wurtzite AlN with Ga on 8.33% of the cation sites and La on 8.33% of the cation sites, stress-free, one quasi-random Al40Ga4La4N48 cell, uniform polarization reversal through the layered hexagonal structure by r²SCAN+rVV10 → volume per cation site (TS) 21.46 Å³, c/a ratio at the transition state 1.294, theoretical E_gap (at the transition state) 2.73 eV
ZnTe (F-43m) with In on 6.25% of the Zn sites (1.1×10²¹ cm⁻³), periodic array of neutral dopants, at the undoped r2SCAN+rVV10 lattice, no spin-orbit coupling by TASK on r²SCAN geometries (remark: not checked against measurements) → position of the L conduction-band minimum relative to E_c before doping 0.263 eV
H2O2 oxidation of the Si-Si bond in SiH3-SiH3, a cluster model of silicon, in water, 6 further explicit waters, etchant at 1 mol/L, a second alternative to the lowest path found, multistep oxidation by ωB97M-V/C-PCM//B3LYP-D4 (remark: this method missed its lab check) → Δ‡G at 25 °C (greatest increase from the reactants or any preceding local minimum) 141.2 kJ/mol
α-cristobalite SiO2(101) with 4.9 NH2 per nm², etch step (*O)SiF3 + Cl2(g) → *OCl + SiClF3(g) (Cl2 breaking the last Si-O back bond; once the site has reacted with 2 HF), periodic slab with a lateral area of 1.63 nm² by r²SCAN+rVV10 (remark: the surface is metastable, as it has a lower form) → Si-Cl distance at the transition state (a bond that the reaction forms) 3.05 Å, O-Cl distance at the transition state (a bond that the reaction forms) 1.86 Å, scissile Cl–Cl bond length in the transition-state geometry 2.32 Å, scissile Si–O bond length in the transition structure 2.71 Å
a single Au adatom on monolayer h-BN by r²SCAN+rVV10 (remark: this method missed its lab check on barriers) → adatom migration barrier for hopping in the most favourable direction 0.100 eV
bare m-HfO2(001) surface, F atom (in ClF; bonded to Cl) of reacted ClF3 (split into ClF (on O) and 2 × F (on Hf)), 0.95 nm⁻² coverage by r²SCAN ΔSCF on r²SCAN+rVV10 geometries (remark: not checked against measurements; the surface is metastable, as it has a lower form; other products may be lower; less sure, as electrons probably drifted into a level that the hole pulls down) → F 1s chemical shift referenced to gas-phase ClF3, mean of 3 F bonded to Cl -3.28 eV, final-state component of the F 1s core-level shift (CLS) vs. F bonded to Cl in gas-phase ClF3, mean of 3 such atoms -2.28 eV
substitutionally Cl-doped MgZnO2 (Pmc21, 3.12% of O sites, 1.3×10²¹ cm⁻³), ordered alloy, periodic array of neutral dopants, site beside 2 Mg and 2 Zn, at the undoped r2SCAN lattice, site symmetry m, no spin-orbit coupling by r2SCAN (remark: not checked against measurements; another form is close in energy, and other methods may prefer it) → scattering potential of the dopant for conduction electrons (product of cell volume and r.m.s. matrix element, wave vector change 0.74 Å⁻¹, 1.26 eV from the band edge) 17 eV Å³
Ga-Zn-O in the amorphous phase (Ga:Zn at. ratio 1:5), O atom (of a hydroxyl; neighbours Zn at 2.01 Å (which has 4 O), Zn at 2.04 Å (4 O), Zn at 2.24 Å (5 O); H at 0.987 Å; 0.99 Å from the defect) at interstitial H (charge -1; as a hydroxyl; nearest metals Zn at 2.3 Å, Zn at 2.3 Å, Ga at 2.4 Å, Zn at 2.4 Å and Zn at 2.6 Å) by r2SCAN (remark: such values missed their lab check; a learned potential made the glass; it may ionize in a larger cell; metals trap two of the electrons, and in HSE06 such forms are almost never as stable as charge +1) → ¹⁷O quadrupole coupling constant (C_Q) -4.49 MHz, quadrupolar asymmetry 0.85